Computed values

With r2SCAN shifted to the HSE06 gap, we obtain for CuAl2(P2O7)2 in P21/c an index of refraction along b at a wavelength of 589 nm of 1.57, a refractive index at 589 nm nearly normal to the bc plane of 1.58 and a refractive index (589 nm, 5° from c) of 1.62.